Relaxed structures from a DFT study of a vacancy of Mo beside O on Se's site in free-standing monolayer 2H-MoSe2

They can include metastable forms and reference structures, such as a clean host or a free molecule. Learned potentials proposed many of the starting structures, and made any amorphous part.

A slab (Mo35OSe71, charge -2), relaxed in r2SCAN+rVV10:
107
Lattice="19.822 0 0 -9.911 17.1663 0 0 0 19" pbc="T T F"
Se -0.001 2.168 7.588
Se 16.612 1.882 7.933
Se 1.683 4.832 7.897
Se 14.872 4.756 7.948
Se -1.674 4.861 7.875
Se -3.314 7.662 7.946
Se 0.003 7.694 7.915
Se 4.925 16.188 7.939
Se 8.197 16.157 7.856
Se 3.235 1.876 7.969
Se 6.579 1.901 7.993
Se 9.907 1.906 7.993
Se 13.239 1.901 7.965
Se 4.956 4.748 7.972
Se 8.256 4.757 7.992
Se 11.565 4.758 7.984
Se 6.61 7.622 7.986
Se 9.912 7.62 7.99
Se 13.214 7.626 7.98
Se 3.315 7.652 7.952
Se -4.96 10.504 7.977
Se -1.66 10.521 7.963
Se 1.652 10.515 7.961
Se 4.955 10.492 7.97
Se 8.266 10.485 7.988
Se 11.567 10.486 7.992
Se 3.294 13.349 7.966
Se 6.61 13.337 7.97
Se -6.629 13.365 8.016
Se -3.317 13.365 7.987
Se -0.01 13.366 7.975
Se 9.931 13.351 7.976
Se -4.985 16.212 8.005
Se -1.666 16.217 7.99
Se 1.641 16.214 7.977
Se -8.43 16.291 8.172
Mo -1.47 2.935 9.461
Mo 1.515 2.91 9.496
Mo -0.001 5.776 9.539
Mo 4.903 2.847 9.633
Mo 14.928 2.845 9.592
Mo 8.243 2.854 9.648
Mo 11.585 2.851 9.635
Mo -3.305 5.746 9.588
Mo 3.309 5.745 9.603
Mo 6.597 5.711 9.639
Mo 9.914 5.711 9.645
Mo 13.232 5.708 9.626
Mo -4.949 8.59 9.627
Mo -1.649 8.602 9.602
Mo 1.651 8.6 9.604
Mo 4.949 8.587 9.63
Mo 8.259 8.574 9.643
Mo 11.567 8.573 9.643
Mo -6.599 11.432 9.648
Mo 3.301 11.447 9.626
Mo 6.596 11.431 9.632
Mo 9.916 11.442 9.647
Mo -3.305 11.451 9.635
Mo -0.002 11.455 9.624
Mo -1.657 14.307 9.642
Mo 1.649 14.304 9.631
Mo 4.942 14.301 9.615
Mo 8.289 14.283 9.608
Mo 6.645 17.065 9.56
Mo -0.004 17.163 9.642
Mo 3.306 17.163 9.62
Mo 6.6 0.001 9.65
Mo -4.955 14.305 9.66
Mo 11.533 14.304 9.685
Mo -6.669 17.109 9.668
O 0 2.222 10.484
Se 8.373 16.279 11.112
Se 3.116 1.922 11.233
Se 16.725 1.89 11.157
Se -1.613 4.771 11.199
Se 1.609 4.772 11.205
Se 0 7.634 11.245
Se 6.559 1.91 11.299
Se 9.919 1.906 11.294
Se 13.283 1.905 11.269
Se 14.911 4.739 11.257
Se 4.92 4.756 11.28
Se 8.251 4.762 11.3
Se 11.584 4.757 11.29
Se -3.288 7.628 11.265
Se 3.288 7.632 11.274
Se 6.596 7.623 11.291
Se 9.913 7.62 11.299
Se 13.232 7.615 11.286
Se -4.946 10.486 11.297
Se -1.648 10.491 11.278
Se 1.648 10.492 11.276
Se 4.948 10.492 11.29
Se 8.253 10.488 11.294
Se 11.566 10.483 11.302
Se -6.609 13.341 11.312
Se -3.302 13.35 11.305
Se 0.002 13.353 11.29
Se 3.306 13.353 11.284
Se 6.614 13.36 11.265
Se 9.891 13.353 11.317
Se -4.967 16.216 11.312
Se -1.656 16.214 11.302
Se 1.664 16.214 11.287
Se 4.982 16.214 11.262
Se -8.207 16.18 11.412

A slab (Mo35OSe71, charge -2, net moment 4 μB), relaxed in r2SCAN+rVV10:
107
Lattice="19.822 0 0 -9.911 17.1663 0 0 0 19" pbc="T T F"
Se -0.002 2.023 7.688
Se -1.666 4.819 7.921
Se 1.665 4.819 7.92
Se -0.001 7.678 7.942
Se 3.228 1.901 7.973
Se 6.577 1.903 8
Se 9.911 1.907 8.009
Se 13.244 1.903 8.001
Se 16.591 1.9 7.974
Se 4.949 4.758 7.979
Se 8.255 4.755 8.005
Se 11.567 4.755 8.005
Se 14.873 4.758 7.981
Se -3.308 7.648 7.969
Se 3.307 7.648 7.968
Se 6.605 7.62 7.994
Se 9.911 7.616 8.001
Se 13.216 7.619 7.995
Se -4.952 10.49 7.985
Se -1.653 10.513 7.975
Se 1.651 10.513 7.975
Se 4.951 10.491 7.985
Se 8.254 10.481 7.99
Se 11.567 10.48 7.99
Se -6.586 13.334 7.961
Se 6.585 13.335 7.962
Se 9.91 13.348 7.976
Se -3.299 13.358 7.987
Se 0 13.367 7.987
Se 3.298 13.358 7.987
Se -8.327 16.198 8.006
Se -4.97 16.203 7.97
Se -1.657 16.221 7.997
Se 1.656 16.221 7.997
Se 4.97 16.203 7.973
Se 8.328 16.199 8.011
Mo -1.496 2.905 9.53
Mo 1.491 2.906 9.531
Mo 4.9 2.859 9.634
Mo 14.921 2.858 9.635
Mo -3.302 5.741 9.619
Mo 3.301 5.741 9.618
Mo 6.593 5.711 9.649
Mo 0 5.766 9.577
Mo -4.949 8.585 9.642
Mo -1.65 8.601 9.622
Mo 1.648 8.601 9.622
Mo 4.947 8.585 9.641
Mo -6.598 11.439 9.642
Mo -3.301 11.449 9.64
Mo 3.299 11.449 9.64
Mo 6.597 11.439 9.642
Mo 9.91 11.434 9.638
Mo -0.001 11.456 9.637
Mo -8.222 14.27 9.619
Mo -4.959 14.3 9.637
Mo -1.652 14.31 9.647
Mo 1.651 14.31 9.648
Mo 4.957 14.299 9.638
Mo 8.221 14.27 9.62
Mo -6.63 17.134 9.62
Mo 6.632 17.135 9.623
Mo -3.324 17.158 9.647
Mo 3.322 17.158 9.648
Mo 9.911 -0.001 9.657
Mo 8.241 2.85 9.659
Mo 11.579 2.851 9.66
Mo 9.911 5.71 9.659
Mo 13.227 5.71 9.65
Mo 8.254 8.575 9.65
Mo 11.567 8.575 9.651
O -0.002 2.184 10.539
Se 3.13 1.906 11.23
Se 16.689 1.906 11.233
Se -1.612 4.768 11.245
Se 1.611 4.77 11.245
Se -8.378 16.247 11.195
Se 8.373 16.245 11.202
Se 6.55 1.903 11.298
Se 9.91 1.904 11.312
Se 13.27 1.903 11.299
Se 4.917 4.756 11.291
Se 8.245 4.759 11.31
Se 11.576 4.759 11.311
Se 14.904 4.756 11.292
Se -3.288 7.631 11.287
Se -0.001 7.636 11.268
Se 3.287 7.63 11.286
Se 6.594 7.622 11.302
Se 9.91 7.624 11.307
Se 13.226 7.622 11.302
Se -4.949 10.49 11.299
Se -1.649 10.495 11.292
Se 1.648 10.495 11.291
Se 4.948 10.49 11.299
Se 8.257 10.492 11.299
Se 11.564 10.492 11.299
Se -6.601 13.352 11.305
Se -3.308 13.355 11.298
Se -0.001 13.356 11.302
Se 3.306 13.355 11.299
Se 6.6 13.351 11.307
Se 9.911 13.369 11.269
Se -4.995 16.208 11.299
Se -1.666 16.216 11.306
Se 1.664 16.215 11.306
Se 4.993 16.208 11.298

A slab (Mo35OSe71, charge -2, net moment 2 μB), relaxed in HSE06:
107
Lattice="19.6876 0 0 -9.8438 17.05 0 0 0 19" pbc="T T F"
Se -0.002 2.172 7.645
Se -1.668 4.841 7.936
Se 1.667 4.84 7.936
Se 3.19 1.866 8.017
Se 6.528 1.887 8.041
Se 13.159 1.887 8.042
Se 16.494 1.866 8.016
Se 4.914 4.724 8.018
Se 8.198 4.718 8.048
Se 11.489 4.718 8.048
Se 14.773 4.724 8.019
Se -3.292 7.616 8.012
Se 3.291 7.616 8.011
Se 6.56 7.565 8.043
Se 9.844 7.556 8.049
Se 13.128 7.565 8.043
Se 0 7.658 7.978
Se -4.923 10.426 8.035
Se 4.923 10.426 8.035
Se 8.199 10.397 8.048
Se 11.488 10.396 8.048
Se -1.644 10.456 8.025
Se 1.644 10.457 8.024
Se -6.566 13.246 8.038
Se 6.567 13.247 8.038
Se 9.844 13.218 8.02
Se -3.284 13.269 8.04
Se 0 13.283 8.037
Se 3.284 13.27 8.04
Se -4.932 16.083 8.019
Se -1.647 16.11 8.046
Se 1.647 16.11 8.046
Se 4.933 16.083 8.02
Se 9.843 1.891 8.051
Se -8.294 16.087 8.093
Se 8.296 16.089 8.094
Mo -1.482 2.944 9.531
Mo 1.476 2.944 9.532
Mo -3.286 5.718 9.649
Mo 3.286 5.718 9.648
Mo 0 5.759 9.595
Mo 9.844 0 9.696
Mo 4.86 2.836 9.663
Mo 8.184 2.827 9.694
Mo 11.503 2.827 9.694
Mo 14.826 2.836 9.664
Mo 6.546 5.665 9.685
Mo 9.843 5.663 9.697
Mo 13.141 5.665 9.685
Mo -4.917 8.533 9.683
Mo 4.917 8.533 9.683
Mo 8.2 8.502 9.695
Mo 11.487 8.502 9.696
Mo -1.639 8.556 9.659
Mo 1.639 8.556 9.659
Mo 9.844 11.339 9.694
Mo -6.555 11.352 9.692
Mo -3.283 11.375 9.686
Mo 0 11.388 9.68
Mo 3.283 11.375 9.686
Mo 6.555 11.353 9.692
Mo 8.231 14.149 9.684
Mo 11.458 14.148 9.684
Mo -4.926 14.205 9.687
Mo -1.643 14.214 9.691
Mo 1.643 14.214 9.691
Mo 4.926 14.206 9.688
Mo -6.598 16.975 9.661
Mo -3.305 17.043 9.687
Mo 3.305 17.043 9.688
Mo 6.598 16.977 9.662
O 0.001 2.18 10.472
Se 3.083 1.891 11.236
Se 16.602 1.892 11.238
Se 6.496 1.893 11.325
Se 9.843 1.892 11.341
Se 13.19 1.893 11.325
Se 4.877 4.718 11.315
Se 8.186 4.72 11.339
Se 11.5 4.72 11.34
Se 14.81 4.718 11.315
Se -1.601 4.76 11.261
Se 1.6 4.76 11.261
Se -3.265 7.587 11.317
Se 0 7.598 11.295
Se 3.265 7.587 11.317
Se 6.546 7.56 11.335
Se 9.843 7.557 11.345
Se 13.141 7.56 11.335
Se -4.916 10.418 11.341
Se -1.637 10.43 11.326
Se 1.637 10.431 11.326
Se 4.916 10.418 11.34
Se 8.197 10.399 11.341
Se 11.491 10.399 11.341
Se -6.568 13.254 11.339
Se -3.287 13.266 11.338
Se 0 13.272 11.339
Se 3.287 13.266 11.338
Se 6.569 13.255 11.34
Se -8.305 16.11 11.255
Se -4.955 16.098 11.34
Se -1.655 16.11 11.338
Se 1.655 16.11 11.339
Se 4.955 16.099 11.339
Se 8.307 16.113 11.255
Se 9.844 13.228 11.355

A slab (Mo35OSe71, charge -2), relaxed in HSE06:
107
Lattice="19.6876 0 0 -9.8438 17.05 0 0 0 19" pbc="T T F"
Se -0.002 2.194 7.583
Se 16.499 1.865 7.95
Se -1.665 4.837 7.884
Se 1.673 4.816 7.9
Se 0.002 7.65 7.924
Se 8.155 16.046 7.894
Se 3.206 1.859 7.977
Se 6.535 1.887 7.999
Se 9.841 1.893 8.004
Se 13.15 1.888 7.979
Se 4.922 4.716 7.979
Se 8.201 4.724 8
Se 11.487 4.726 7.994
Se 14.77 4.722 7.961
Se -3.293 7.613 7.957
Se 3.294 7.605 7.961
Se 6.565 7.57 7.996
Se 9.845 7.567 8.001
Se 13.124 7.574 7.992
Se -4.926 10.433 7.988
Se 1.643 10.447 7.973
Se 4.923 10.423 7.983
Se 8.208 10.412 8.003
Se 11.488 10.413 8.006
Se -1.648 10.452 7.974
Se 6.569 13.246 7.99
Se -6.586 13.272 8.03
Se -3.292 13.273 7.998
Se -0.006 13.276 7.987
Se 3.277 13.261 7.982
Se 9.863 13.255 7.992
Se -4.941 16.096 8.009
Se -1.651 16.106 8
Se 1.634 16.104 7.99
Se 4.898 16.078 7.957
Se -8.372 16.18 8.203
Mo -1.469 2.928 9.466
Mo 1.5 2.911 9.49
Mo -0.001 5.746 9.541
Mo 4.869 2.827 9.63
Mo 8.186 2.835 9.649
Mo 11.506 2.833 9.64
Mo 14.825 2.826 9.6
Mo -3.284 5.708 9.591
Mo 3.287 5.708 9.602
Mo 6.552 5.67 9.639
Mo 9.846 5.671 9.648
Mo 13.141 5.669 9.63
Mo -4.916 8.531 9.631
Mo -1.638 8.546 9.605
Mo 1.64 8.545 9.607
Mo 4.916 8.529 9.634
Mo 8.203 8.512 9.648
Mo 11.488 8.511 9.648
Mo -3.282 11.373 9.639
Mo -0.001 11.379 9.629
Mo 3.28 11.37 9.633
Mo 6.551 11.35 9.641
Mo -1.644 14.21 9.646
Mo 1.64 14.208 9.638
Mo 4.91 14.205 9.626
Mo 8.238 14.175 9.624
Mo 6.597 16.947 9.581
Mo -0.002 17.047 9.646
Mo 3.286 17.048 9.628
Mo 6.557 0.001 9.651
Mo -6.553 11.352 9.653
Mo 9.848 11.359 9.655
Mo -4.917 14.208 9.664
Mo 11.449 14.19 9.696
Mo -6.611 16.978 9.665
O 0.001 2.221 10.47
Se 8.305 16.157 11.126
Se 3.089 1.908 11.214
Se 16.612 1.883 11.16
Se -1.6 4.747 11.195
Se 1.598 4.748 11.199
Se 0 7.587 11.241
Se 6.512 1.897 11.291
Se 9.85 1.894 11.289
Se 13.191 1.894 11.269
Se 4.886 4.72 11.271
Se 8.193 4.728 11.294
Se 11.504 4.724 11.287
Se 14.809 4.708 11.255
Se -3.265 7.577 11.262
Se 3.265 7.58 11.268
Se 6.55 7.567 11.287
Se 9.846 7.565 11.297
Se 13.142 7.562 11.283
Se -4.911 10.414 11.295
Se -1.636 10.421 11.275
Se 1.637 10.422 11.274
Se 4.913 10.418 11.29
Se 8.196 10.41 11.294
Se 11.49 10.407 11.3
Se -6.561 13.247 11.311
Se -3.278 13.259 11.301
Se 0.002 13.263 11.288
Se 3.284 13.262 11.285
Se 6.569 13.263 11.272
Se 9.825 13.251 11.326
Se -4.928 16.103 11.31
Se -1.645 16.104 11.297
Se 1.652 16.105 11.285
Se 4.943 16.103 11.27
Se -8.134 16.057 11.417

A slab (Mo35OSe71, charge -2, net moment 4 μB), relaxed in HSE06:
107
Lattice="19.6876 0 0 -9.8438 17.05 0 0 0 19" pbc="T T F"
Se 0 2.048 7.688
Se -1.655 4.796 7.93
Se 1.656 4.796 7.93
Se 3.203 1.887 7.987
Se 6.533 1.889 8.011
Se 9.844 1.894 8.018
Se 13.154 1.889 8.01
Se 16.482 1.886 7.985
Se 4.916 4.727 7.99
Se 8.199 4.722 8.015
Se 11.488 4.723 8.014
Se 14.772 4.727 7.99
Se -3.286 7.598 7.98
Se 0 7.631 7.954
Se 3.286 7.598 7.98
Se 6.561 7.568 8.007
Se 9.844 7.564 8.014
Se 13.127 7.568 8.007
Se -4.918 10.418 7.999
Se -1.641 10.442 7.988
Se 1.641 10.442 7.988
Se 4.917 10.418 7.998
Se 8.199 10.408 8.005
Se 11.489 10.408 8.005
Se -6.537 13.241 7.975
Se 6.537 13.24 7.975
Se -3.276 13.266 8
Se 0 13.276 7.999
Se 3.276 13.266 8
Se 9.844 13.256 7.999
Se -8.278 16.085 8.036
Se -4.937 16.089 7.984
Se -1.646 16.109 8.009
Se 1.645 16.109 8.008
Se 4.936 16.09 7.984
Se 8.274 16.082 8.03
Mo -1.487 2.896 9.531
Mo 1.484 2.897 9.532
Mo 4.868 2.84 9.638
Mo 14.82 2.839 9.637
Mo -3.281 5.704 9.622
Mo 0 5.734 9.58
Mo 3.281 5.704 9.622
Mo -4.915 8.525 9.647
Mo -1.638 8.544 9.627
Mo 1.638 8.544 9.627
Mo 4.915 8.525 9.647
Mo -6.551 11.359 9.65
Mo -3.277 11.37 9.647
Mo 0 11.379 9.643
Mo 3.277 11.37 9.646
Mo 6.551 11.358 9.65
Mo 9.844 11.351 9.647
Mo -8.156 14.163 9.633
Mo -4.922 14.2 9.646
Mo 4.922 14.2 9.645
Mo 8.155 14.164 9.631
Mo -6.578 17.015 9.63
Mo 6.582 17.015 9.628
Mo 9.844 -0.001 9.66
Mo 8.186 2.831 9.662
Mo 11.501 2.831 9.662
Mo 6.55 5.671 9.653
Mo 9.844 5.67 9.663
Mo 13.137 5.671 9.653
Mo 8.198 8.515 9.657
Mo 11.489 8.514 9.657
Mo -1.64 14.212 9.653
Mo 1.64 14.212 9.652
Mo -3.301 17.041 9.652
Mo 3.3 17.041 9.651
O 0.001 2.179 10.527
Se 3.109 1.898 11.225
Se 16.578 1.896 11.225
Se -1.6 4.742 11.24
Se 1.6 4.743 11.241
Se -8.311 16.122 11.206
Se 8.31 16.123 11.205
Se 6.506 1.89 11.294
Se 9.844 1.891 11.307
Se 13.181 1.89 11.294
Se 4.885 4.724 11.288
Se 8.19 4.725 11.307
Se 11.497 4.725 11.307
Se 14.803 4.723 11.287
Se -3.265 7.579 11.285
Se 0 7.587 11.266
Se 3.265 7.579 11.285
Se 6.55 7.568 11.3
Se 9.844 7.569 11.305
Se 13.138 7.568 11.3
Se -4.914 10.416 11.298
Se -1.637 10.423 11.29
Se 1.636 10.424 11.29
Se 4.913 10.416 11.298
Se 8.2 10.417 11.299
Se 11.487 10.417 11.299
Se -6.548 13.255 11.312
Se -3.282 13.263 11.298
Se 0 13.266 11.3
Se 3.282 13.263 11.298
Se 6.548 13.255 11.311
Se 9.843 13.274 11.27
Se -4.956 16.096 11.301
Se -1.653 16.106 11.303
Se 1.653 16.106 11.302
Se 4.957 16.096 11.298

A slab (Mo35OSe71, charge -2), relaxed in HSE06:
107
Lattice="19.6876 0 0 -9.8438 17.05 0 0 0 19" pbc="T T F"
Se -0.007 2.197 7.63
Se -1.671 4.848 7.934
Se 1.665 4.839 7.941
Se 3.171 1.858 8.036
Se 6.523 1.884 8.049
Se 13.152 1.889 8.044
Se 16.476 1.86 8.007
Se 4.914 4.719 8.022
Se 14.771 4.728 8.022
Se -3.292 7.617 8.016
Se 3.292 7.614 8.015
Se 6.561 7.567 8.048
Se 13.127 7.568 8.05
Se 0.001 7.659 7.981
Se -4.919 10.424 8.043
Se 4.926 10.428 8.041
Se -1.642 10.455 8.03
Se 1.646 10.457 8.029
Se -6.555 13.241 8.047
Se 9.85 13.231 8.044
Se 0.001 13.282 8.043
Se 3.285 13.27 8.045
Se 6.572 13.254 8.049
Se -4.925 16.075 8.028
Se 1.646 16.109 8.05
Se 4.933 16.084 8.03
Se 9.84 1.891 8.057
Se 8.197 4.719 8.053
Se 11.486 4.721 8.052
Se 9.844 7.561 8.056
Se 8.203 10.404 8.058
Se 11.49 10.402 8.06
Se -3.28 13.266 8.05
Se -8.306 16.091 8.149
Se -1.647 16.109 8.056
Se 8.303 16.11 8.115
Mo -1.515 2.949 9.518
Mo 1.443 2.947 9.542
Mo -0.001 5.758 9.596
Mo 9.844 0.001 9.702
Mo 4.857 2.834 9.67
Mo 8.18 2.827 9.7
Mo 11.499 2.83 9.698
Mo 14.823 2.837 9.664
Mo -3.286 5.72 9.652
Mo 3.287 5.714 9.651
Mo 6.545 5.666 9.69
Mo 9.842 5.665 9.702
Mo 13.139 5.667 9.69
Mo -4.915 8.531 9.69
Mo 4.918 8.532 9.687
Mo 8.2 8.505 9.702
Mo 11.488 8.504 9.703
Mo -1.638 8.554 9.663
Mo 1.64 8.555 9.662
Mo -6.546 11.349 9.703
Mo 9.847 11.343 9.707
Mo -3.278 11.371 9.694
Mo 0.003 11.386 9.686
Mo 3.284 11.376 9.691
Mo 6.555 11.355 9.7
Mo 11.487 14.138 9.709
Mo -4.917 14.2 9.702
Mo -1.639 14.212 9.7
Mo 1.644 14.214 9.697
Mo 4.924 14.207 9.695
Mo 8.226 14.156 9.703
Mo -6.58 16.956 9.681
Mo -3.305 17.043 9.699
Mo 3.3 17.045 9.691
Mo 6.601 16.99 9.664
O 0.018 2.186 10.48
Se 3.069 1.894 11.239
Se 16.591 1.891 11.237
Se 6.494 1.895 11.334
Se 9.842 1.893 11.346
Se 13.187 1.896 11.328
Se 4.877 4.716 11.32
Se 8.185 4.721 11.344
Se 11.499 4.722 11.344
Se 14.809 4.719 11.318
Se -1.602 4.756 11.261
Se 1.596 4.764 11.261
Se -3.264 7.585 11.322
Se 0.001 7.596 11.298
Se 3.266 7.584 11.319
Se 6.546 7.561 11.34
Se 13.142 7.559 11.341
Se -1.632 10.426 11.333
Se 1.64 10.428 11.331
Se 4.916 10.418 11.346
Se 8.196 10.402 11.35
Se -3.277 13.26 11.35
Se 0.004 13.269 11.346
Se 3.287 13.266 11.345
Se -8.294 16.09 11.265
Se -1.65 16.11 11.346
Se 1.656 16.11 11.344
Se 4.956 16.104 11.337
Se 8.277 16.119 11.288
Se 9.843 7.559 11.351
Se -4.909 10.412 11.35
Se 11.494 10.399 11.351
Se -6.549 13.239 11.363
Se 9.845 13.232 11.37
Se 6.565 13.257 11.351
Se -4.941 16.09 11.363

A slab (Mo35OSe71, charge +2), relaxed in HSE06:
107
Lattice="19.6876 0 0 -9.8438 17.05 0 0 0 19" pbc="T T F"
Se 0 2.116 7.67
Se -1.662 4.835 7.917
Se 1.662 4.836 7.917
Se 0 7.659 7.948
Se 3.199 1.889 7.979
Se 6.53 1.892 8.013
Se 9.844 1.896 8.021
Se 13.158 1.892 8.013
Se 16.489 1.888 7.981
Se 4.92 4.725 7.985
Se 8.201 4.714 8.012
Se 11.486 4.714 8.012
Se 14.767 4.725 7.985
Se 9.844 7.544 8.013
Se -3.294 7.613 7.978
Se 3.294 7.613 7.978
Se 6.561 7.555 8.002
Se 13.126 7.555 8.002
Se -4.93 10.424 8.005
Se 4.93 10.424 8.005
Se 8.2 10.381 8.004
Se 11.487 10.38 8.004
Se -1.647 10.462 7.991
Se 1.647 10.462 7.991
Se -6.554 13.234 7.975
Se 6.554 13.234 7.976
Se 9.844 13.209 7.97
Se -3.293 13.283 8.01
Se 0 13.297 8.01
Se 3.294 13.283 8.011
Se -4.971 16.104 8
Se -1.656 16.124 8.019
Se 1.656 16.124 8.019
Se 4.971 16.104 8.001
Se -8.357 16.083 8.102
Se 8.357 16.085 8.103
Mo -1.477 2.923 9.521
Mo 1.478 2.922 9.518
Mo 4.854 2.835 9.641
Mo 14.833 2.836 9.642
Mo -3.287 5.706 9.617
Mo 3.286 5.706 9.617
Mo 0 5.753 9.574
Mo 14.76 8.524 9.65
Mo -1.642 8.557 9.628
Mo 1.642 8.557 9.628
Mo 0 11.394 9.65
Mo 8.197 14.119 9.642
Mo 11.491 14.119 9.641
Mo -6.649 17.023 9.642
Mo 6.649 17.023 9.643
Mo 6.516 0.005 9.663
Mo 9.844 0.01 9.671
Mo 13.171 0.005 9.663
Mo 8.182 2.831 9.669
Mo 11.505 2.831 9.669
Mo 6.551 5.662 9.655
Mo 9.844 5.657 9.667
Mo 13.136 5.662 9.655
Mo 4.928 8.524 9.651
Mo 8.196 8.496 9.66
Mo 11.491 8.496 9.66
Mo 9.844 11.333 9.652
Mo -3.291 11.383 9.654
Mo 3.29 11.383 9.654
Mo 6.581 11.363 9.657
Mo 13.106 11.363 9.656
Mo -4.964 14.215 9.655
Mo -1.653 14.23 9.663
Mo 1.653 14.23 9.664
Mo 4.964 14.215 9.656
O -0.001 2.219 10.532
Se 3.095 1.913 11.236
Se 16.592 1.913 11.238
Se -1.599 4.762 11.234
Se 1.599 4.761 11.233
Se -8.401 16.113 11.184
Se 8.401 16.114 11.185
Se 6.5 1.9 11.307
Se 9.844 1.898 11.321
Se 13.187 1.901 11.307
Se 4.882 4.724 11.293
Se 8.189 4.721 11.318
Se 11.498 4.721 11.318
Se 14.805 4.725 11.293
Se -3.27 7.585 11.285
Se 0 7.605 11.269
Se 3.269 7.585 11.286
Se 6.55 7.554 11.311
Se 9.844 7.55 11.314
Se 13.138 7.554 11.31
Se -4.927 10.418 11.303
Se -1.642 10.437 11.297
Se 1.641 10.437 11.297
Se 4.926 10.418 11.303
Se 8.204 10.385 11.311
Se 11.484 10.385 11.31
Se -6.566 13.249 11.329
Se 6.566 13.249 11.33
Se 9.844 13.214 11.308
Se -3.3 13.277 11.306
Se 0 13.283 11.309
Se 3.3 13.277 11.307
Se -4.995 16.11 11.307
Se -1.664 16.121 11.315
Se 1.663 16.121 11.315
Se 4.994 16.11 11.308

A slab (Mo35OSe71, charge +1, net moment 1 μB), relaxed in HSE06:
107
Lattice="19.6876 0 0 -9.8438 17.05 0 0 0 19" pbc="T T F"
Se -0.001 2.185 7.643
Se -1.667 4.858 7.928
Se 1.667 4.858 7.928
Se 3.184 1.882 7.99
Se 6.518 1.887 8.036
Se 9.843 1.89 8.044
Se 13.169 1.887 8.034
Se 16.504 1.882 7.989
Se 4.914 4.723 8.008
Se 8.197 4.708 8.039
Se 11.489 4.708 8.038
Se 14.773 4.723 8.007
Se 9.843 7.536 8.041
Se -3.294 7.622 8.002
Se 3.294 7.622 8.003
Se 6.559 7.551 8.034
Se 13.128 7.551 8.033
Se 0 7.676 7.968
Se -4.933 10.427 8.032
Se 4.932 10.427 8.033
Se 8.196 10.366 8.04
Se 11.49 10.366 8.039
Se -1.65 10.473 8.02
Se 1.649 10.473 8.02
Se -6.582 13.239 8.016
Se 6.581 13.238 8.016
Se 9.844 13.161 8.014
Se -3.307 13.289 8.04
Se 0 13.303 8.036
Se 3.306 13.289 8.04
Se -5.012 16.103 8.031
Se -1.669 16.125 8.046
Se 1.668 16.125 8.046
Se 5.012 16.103 8.03
Se -8.442 16.088 8.12
Se 8.442 16.088 8.121
Mo -1.476 2.937 9.514
Mo 1.475 2.937 9.515
Mo -3.285 5.714 9.638
Mo 3.285 5.714 9.639
Mo 0 5.766 9.585
Mo 6.493 0.004 9.684
Mo 9.843 0.008 9.692
Mo 13.194 0.004 9.684
Mo 4.839 2.831 9.657
Mo 8.178 2.822 9.69
Mo 11.509 2.822 9.69
Mo 14.848 2.831 9.656
Mo 9.843 5.648 9.692
Mo 6.544 5.654 9.68
Mo 13.143 5.654 9.679
Mo -4.924 8.528 9.676
Mo 4.923 8.528 9.678
Mo 8.198 8.481 9.692
Mo 11.489 8.481 9.691
Mo -1.642 8.565 9.652
Mo 1.642 8.565 9.652
Mo 9.843 11.298 9.692
Mo -3.297 11.388 9.681
Mo 0 11.403 9.675
Mo 3.297 11.388 9.682
Mo 6.576 11.352 9.69
Mo 13.112 11.352 9.689
Mo 8.239 14.112 9.683
Mo 11.448 14.111 9.684
Mo -4.979 14.217 9.684
Mo -1.658 14.232 9.688
Mo 1.657 14.231 9.688
Mo 4.978 14.217 9.683
Mo -6.709 17.02 9.659
Mo 6.708 17.021 9.658
O 0 2.217 10.512
Se 3.065 1.911 11.244
Se 16.621 1.912 11.243
Se -1.596 4.765 11.241
Se 1.594 4.765 11.242
Se -8.464 16.121 11.221
Se 8.463 16.122 11.22
Se 6.484 1.896 11.324
Se 9.844 1.892 11.34
Se 13.203 1.896 11.323
Se 4.872 4.717 11.312
Se 8.185 4.71 11.339
Se 11.503 4.71 11.339
Se 14.814 4.717 11.311
Se 6.544 7.545 11.335
Se 9.844 7.536 11.344
Se 13.144 7.545 11.334
Se -3.266 7.589 11.309
Se -0.001 7.61 11.289
Se 3.265 7.589 11.31
Se -4.924 10.417 11.335
Se -1.643 10.445 11.32
Se 1.642 10.445 11.32
Se 4.923 10.417 11.335
Se 8.194 10.367 11.345
Se 11.494 10.367 11.344
Se -3.309 13.285 11.331
Se 0 13.29 11.333
Se 3.309 13.285 11.33
Se -5.037 16.119 11.321
Se -1.676 16.125 11.332
Se 1.675 16.125 11.331
Se 5.035 16.119 11.321
Se -6.581 13.246 11.357
Se 6.58 13.248 11.357
Se 9.843 13.167 11.356
